Computed values

formula  space group  case  method  result
Cs2Mn2O3  P21/c  temperature: 300  Boltzmann equation in PET-OMat, on a structure that the potential relaxed and DFT didn't  relative coherence contribution to the lattice thermal conductivity at 300 K (BTE, machine-learned potential) 17.00 %; proportion of heat-carrying phonon scattering due to 4-phonon interactions at 300 K (Peierls-Boltzmann equation, machine-learning force field) 11.0 %; MFP below which phonons contribute 50% of κ_lat at 300 K (ML potential, BTE) 18.4 nm; aa component of the lattice thermal conductivity tensor at 300 K (phonon Boltzmann equation, ML interatomic potential) 1.77 W/mK; κ_L along b at 300 K (BTE, MLIP) 1.23 W/mK; lattice thermal conductivity κ_L in the c direction at 300 K from the phonon BTE with a machine learning interatomic potential 1.43 W/mK
Ca2GeSe4(121)  Pnma, No. 62  -  DFT (r2SCAN)  surface energy 0.47 J/m²
ordered OsGa2.5Al0.5  Cmm2, No. 35  -  DFT (r2SCAN)  mean atomic volume 17.8 Å^3/atom
Nb6IrSi  F4_132, No. 210  -  DFT (r2SCAN)  formation energy per atom -0.45 eV atom⁻¹
ordered SiTe0.5S0.5  P1, No. 1  -  r²SCAN+rVV10  formation energy per atom -0.24 eV atom⁻¹
V-phase Sc2AlSi2  -  -  DFT (r2SCAN)  calculated density 3.32 g/cc; energy above the convex hull of competing phases -25 meV atom⁻¹; crystal binding energy relative to isolated atoms 4.93 eV atom⁻¹; D(E_F) 0.31 per eV per atom
CuSc4N4  I4/mmm, No. 139  -  DFT (r2SCAN)  mean atomic volume 11.7 Å^3/atom
Hf3O3N2  R-3m, No. 166  -  G₀W₀@r²SCAN  one-shot GW gap E_g to which the spectrum is adjusted 4.05 eV; calculated E_g^QP (G₀W₀) 4.05 eV
MgCd3Ge2Te3Se3  R3m, No. 160  -  DD-RSH-CAM with spin-orbit coupling  calculated band gap 1.25 eV
Nd3Ni2TaO9  P21/c  -  DFT (r2SCAN)  modulus of rigidity (G) 74 GPa; Young's modulus of elasticity 194 GPa
RbLiNb2Se4  P-3m1, No. 164  -  r²SCAN+rVV10  B_0 70 GPa
Cs3InSb2  P-1, No. 2  -  hybrid DFT (HSE06)  calculated direct gap E_g^dir 1.40 eV; calculated band-gap energy (incl. SOC) 1.20 eV